formula & case & theory & remark & result \\
\hline
a-Al2O3 (7.2 OH/nm²) & reaction [C6H6N]* + ZnEt2 → Et* + [C6H6N]ZnEt (ZnEt2 = diethylzinc) at a full inhibitor layer of aniline (bound by aniline + OH* → C6H6N* + H2O; 4.5 per nm²), A = 1.11 nm² per cell & r2SCAN+rVV10 & one patch of a glass that a learned potential made; the slab has a lower form & partial charge of the reacting Al atom at the transition state from Bader analysis 2.53 e; partial charge of the reacting N atom at the transition state from Bader analysis -1.43 e; partial charge of the reacting Zn atom at the transition state from Bader analysis 0.94 e; partial charge of the reacting C atom at the transition state from Bader analysis -0.70 e \\
W (110), bare & reaction [C4H9S]* + Mo(C6H6)2 → [C4H9S]Mo(C6H6)* + C6H6 at a full inhibitor layer of butanethiol (bound by BuSH → C4H9S* + ½ H2; 6.1 per nm²), less one molecule per cell,, A = 1.48 nm² per cell & r2SCAN+rVV10 & the reference layer relaxed to a lower form & TS bond length of the reacting Mo–S pair 2.55 Å; minimum reacting Mo-C separation at the transition state among 6 2.34 Å; longest of 6 reacting Mo–C distances in the TS geometry 4.07 Å \\
α-cristobalite SiO2(101) with 4.9 Si-H per nm² & reaction Si-H* + RuCp2 → Si-Ru(C5H5)* + CpH (RuCp2 = bis(cyclopentadienyl)ruthenium), 1.63 nm² cell, gas at 10 Pa & transition-state theory on ωB97M-V//r2SCAN+rVV10 & r2SCAN+rVV10 missed its lab check on sticking probabilities & Arrhenius activation energy for reaction from the adsorbed state (250 °C) 2.69 eV; log10 of the rate constant from the adsorbed state in s⁻¹ at 250 °C -12.4; log k_b (base 10, backward reaction, s⁻¹) at 250 °C 11.4; log10 of the reactive sticking probability at 250 °C -24.4 \\
a-HfO2 (6.7 OH/nm²) & Hf(NO3)4 adsorbed on a full inhibitor layer of aniline (bound by aniline + OH* → C6H6N* + H2O; 4.2 per nm²), less one molecule per cell,, A = 1.19 nm² per cell & HSE06-D3(BJ)//r2SCAN+rVV10 & not checked against measurements; one patch of a glass that a learned potential made & adsorption energy of the intact molecule, negative when bound -0.78 eV \\
bare Ru(0001) & reaction [C4H7O]* + HfI4 → I* + [C4H7O]HfI3* at a full inhibitor layer of butanal (bound by butanal → C4H7O* + ½ H2; 3.8 per nm²), 1.57 nm² cell, gas at 10 Pa & transition-state theory on r2SCAN+rVV10 & not checked against measurements; from a constrained structure, not a true saddle; the top may be a constrained point on the way into the layer; with estimated vibrations & Arrhenius activation energy for reaction from the adsorbed state (250 °C) 0.28 eV; log10 of the pre-exponential factor for the reaction from the adsorbed state in s⁻¹ at 250 °C 12.4; log k_b (base 10, backward reaction, s⁻¹) at 250 °C -0.8; log10 of the forward rate per site in s⁻¹ at 250 °C, ignoring the reverse reaction 0.8 \\
TiN(100) (clean surface) & MoO2Cl2 adsorbed on a full inhibitor layer of butanoic acid (bound by nPrCOOH → C4H7O2* + ½ H2; 5.6 per nm²), less one molecule per cell,, A = 1.78 nm² per cell & transition-state theory on optB88-vdW//r2SCAN+rVV10 & not checked against measurements; it binds more strongly between the inhibitors; the adsorbed precursor is ionized, so this holds only at about one per cell; with estimated vibrations & k_B T² d ln k_des/dT for molecular desorption at 400 °C 0.68 eV; base-10 logarithm of the rate constant for desorption of the intact molecule in s⁻¹ at 250 °C 9.9; base-10 logarithm of the rate constant for desorption of the intact molecule in s⁻¹ at 400 °C 11.4; base-10 logarithm of the rate constant for desorption of the intact molecule in s⁻¹ at 550 °C 12.3 \\
NH2/H-terminated Si(100)-(2×1) (one of each per dimer, all NH2 on the same side of the dimer row) & tricarbonyl(trimethylenemethane)ruthenium adsorbed, 1.18 nm² supercell, gas pressure 10 Pa & transition-state theory on r2SCAN+rVV10 & not checked against measurements & log10 of the equilibrium site occupancy (fraction of sites) by the intact molecule at 250 °C, neglecting reactions -9.1 \\
bare W(110) vs. GaN(0001) with every outermost Ga atom capped, OH:H2O = 3:1 & initial uptake of tetrakis(dimethylamido)hafnium with no inhibitor, P_prec = 10 Pa & transition-state theory on r2SCAN+rVV10 (no better than guessing on published processes) & this method missed its lab check on sticking probabilities; first steps on ideal surfaces, not a film's selectivity; the slab has a lower form; this approach missed its lab check on selectivity; uptake on GaN may be too low; uptake on W(110) may be too high & log10 of the uptake rate ratio of W(110) to GaN at 150 °C 0.9; log10 of the uptake rate ratio of W(110) to GaN at 250 °C 2.6; log10 of the uptake rate ratio of W(110) to GaN at 350 °C 3.8 \\
amorphous Si3N4 with 4.3 NH2 and 4.3 NH per 100 Å² of surface & bis(ethylcyclopentadienyl)ruthenium adsorbed on a full inhibitor layer of pinacolborane (bound by HBpin + H* → BC6H12O2* + H2; 1.7 per nm²), A = 1.16 nm² per cell & r2SCAN+rVV10 & one patch of a glass that a learned potential made; the slab has a lower form & shortest H···H distance between the molecule and an inhibitor 2.18 Å; height of the precursor Ru atom above the topmost heavy atom of the undisturbed layer 0.2 Å; Q_Bader(adsorbate) 0.00 e \\
wurtzite CoO(0001) with 5.7 bridging OH per nm² (a model of cobalt's native oxide), carrying the product of RuCp2 → C10H9Ru* + H* (by C-H scission, and then H2O leaves to the gas, taking the surface's OH with it) & H2 adsorbed, 1.40 nm² cell & transition-state theory on optB88-vdW//r2SCAN+rVV10 & not checked against measurements; the precursor's own reaction is doubtful; this method nearly closes the oxide's gap & k_B T² d ln k_des/dT for molecular desorption at 250 °C 0.01 eV; base-10 logarithm of the rate constant for desorption of the intact molecule in s⁻¹ at 150 °C 12.9; base-10 logarithm of the rate constant for desorption of the intact molecule in s⁻¹ at 250 °C 13.0; base-10 logarithm of the rate constant for desorption of the intact molecule in s⁻¹ at 350 °C 13.0; base-10 logarithm of the rate constant for desorption of the intact molecule in s⁻¹ at 450 °C 13.0 \\
Pt (111), bare & reaction Hf(NMe2)4 → Hf(NMe2)3* + NMe2* (Hf(NMe2)4 = tetrakis(dimethylamido)hafnium) at a full inhibitor layer of butanal (bound by butanal → C4H7O* + ½ H2; 5.4 per nm²), 1.67 nm² supercell, gas pressure 10 Pa & transition-state theory on optB88-vdW//r2SCAN+rVV10 & not checked against measurements; from a constrained structure, not a true saddle; the final products' energy is unknown; the reference layer relaxed to a lower form; with estimated vibrations & log10 of the net rate per site in s⁻¹ at 150 °C, ignoring competing reactions -47.3; log10 of the net rate per site in s⁻¹ at 250 °C, ignoring competing reactions -39.7; log10 of the net rate per site in s⁻¹ at 350 °C, ignoring competing reactions -34.5 \\
disordered RuO2 layer on Ru(0001), with 3.8 OH per nm² (a model of ruthenium's native oxide) & reaction [C6H5N]H* + Ru(EtCp)2 → [C6H5N]Ru(EtCp)* + EtCpH (Ru(EtCp)2 = bis(ethylcyclopentadienyl)ruthenium) at a full inhibitor layer of aniline (bound by aniline + OH* → C6H6N* + H2O; 3.8 per nm²), 1.57 nm² cell, gas at 10 Pa & transition-state theory on rev-vdW-DF2//r2SCAN+rVV10 & not checked against measurements; a higher saddle may lie on the way; an unconfirmed saddle; its electronic state is in doubt; one patch of a glass that a learned potential made; with estimated vibrations & log10 of the rate constant from the adsorbed state in s⁻¹ at 250 °C -8.7 \\
hydroxylated monoclinic ZrO2(-111) slab with 4.5 bridging OH groups per square nanometre, bearing the O-H* + MoOF4 → O-MoOF3* + HF product & reaction MoOF3* + H2 → MoHF3(OH)*, 1.33 nm² supercell, gas pressure 10 Pa & transition-state theory on ωB97M-V//r2SCAN+rVV10 & not checked against measurements; includes a rearrangement of the surface; the product can fall back, so it assumes a further step that takes 1 s; with estimated vibrations & log10 of the net rate per site in s⁻¹ at 150 °C, ignoring competing reactions -14.4; log10 of the net rate per site in s⁻¹ at 250 °C, ignoring competing reactions -11.7; log10 of the net rate per site in s⁻¹ at 350 °C, ignoring competing reactions -11.6; log10 of the net rate per site in s⁻¹ at 450 °C, ignoring competing reactions -11.6 \\
a-Ta2O5 (4.7 OH/nm²) & bis(cyclopentadienyl)dihydridomolybdenum adsorbed, A = 1.27 nm² per cell & r2SCAN+rVV10 & one patch of a glass that a learned potential made; the slab has a lower form & shortest distance from the molecule's H to the surface's Ta 2.21 Å; Q_Bader(adsorbate) 0.10 e \\
bare Ta(110) & reaction HfCl4 → HfCl3* + Cl* at a full inhibitor layer of aniline (bound by aniline → C6H6N* + ½ H2; 2.4 per nm²), 1.23 nm² cell & r2SCAN+rVV10 & not checked against measurements & reaction energy to the adsorbed products, relative to the separated reactants -0.99 eV \\
distorted cubic TaN(100), bare & bis(dimethylamino)dimethylsilane adsorbed, A = 1.54 nm² per cell & optB88-vdW//r2SCAN+rVV10 & not checked against measurements; a structure isn't fully relaxed; its electronic state is in doubt; the ideal slab's distortion is peculiar to this cell & adsorption energy of the intact molecule, negative when bound -2.23 eV \\
Cu (111), bare & Si(NCO)4 adsorbed, A = 0.88 nm² per cell & r2SCAN+rVV10 & - & shortest distance from the molecule's N to the surface's Cu 3.08 Å; Q_Bader(adsorbate) -0.10 e \\
bare Mo(110) & reaction MoCl5 → MoCl4* + Cl* at a full inhibitor layer of hexanethiol (bound by HexSH → C6H13S* + ½ H2; 5.9 per nm²), 1.54 nm² cell & optB88-vdW//r2SCAN+rVV10 & not checked against measurements; its electronic state is in doubt; the inhibitors move aside, over an unknown barrier & reaction energy to the adsorbed products, relative to the separated reactants -0.49 eV \\
Mo native oxide, modeled as a-MoO3 with 4.1 OH/nm² & reaction [C4H9O3P]H* + Ru(EtCp)2 → [C4H9O3P]Ru(EtCp)* + EtCpH (Ru(EtCp)2 = bis(ethylcyclopentadienyl)ruthenium) at a full inhibitor layer of butylphosphonic acid (bound by BuPO3H2 + OH* → PC4H10O3* + H2O; 3.4 per nm²), A = 1.46 nm² per cell & r2SCAN+rVV10 & its electronic state is in doubt; may be too low, as electrons probably enter the slab's coarsely sampled conduction band; one patch of a glass that a learned potential made & TS bond length of the reacting H–C pair 1.37 Å; TS bond length of the reacting Ru–O pair 2.19 Å; TS bond length of the reacting O–H pair 1.23 Å; longest of 5 reacting Ru–C distances in the TS geometry 2.98 Å \\
clean C54-TiSi2(001) & (1-ethyl-1,4-cyclohexadiene)(ethylbenzene)ruthenium adsorbed, A = 1.57 nm² per cell & optB88-vdW//r2SCAN+rVV10 & not checked against measurements; the adsorbed molecule has a nearly broken bond; the slab has a lower form & adsorption energy of the intact molecule, negative when bound -3.40 eV \\
hydroxylated wurtzite ZnO(0001), with 5.6 bridging OH per nm² & tetrakis(dimethylamido)hafnium adsorbed on a full inhibitor layer of (dimethylamino)trimethylsilane (bound by SiMe3(NMe2) + H* → SiC3H9* + C2H7N; 2.8 per nm²), 1.44 nm² cell & r2SCAN+rVV10 & the polar slab has an unscreened field & shortest distance from the molecule's N to an inhibitor's H 2.65 Å; height of the precursor Hf atom above the topmost heavy atom of the undisturbed layer 4.2 Å; Q_Bader(adsorbate) 0.01 e \\
Co (0001), bare & reaction Hf(OiPr)4 → Hf(OiPr)3* + OiPr* (Hf(OiPr)4 = tetraisopropoxohafnium), A = 1.47 nm² per cell & RPBE//r2SCAN+rVV10 & r2SCAN+rVV10 missed its lab check on barriers & energy barrier with respect to the adsorbed state 0.59 eV; ΔE‡ relative to the separated reactants 1.73 eV \\